First-principles data

According to r2SCAN+rVV10, RuAlCl6 (space group R-3m) (+2% uniaxial strain along [0001]) (remark: not the ground state) has a largest on-site spin moment of 0.765 μ_B, an E_strain of 2.646 meV atom⁻¹ and a stress along the uniaxial loading direction (positive for tension) of 1.418 GPa.